First-principles data

With HSE, we obtain for C2Mg [C2/m, monoclinic] an average distance from the Mg site to its 9 nearest neighbors of 2.476 Å.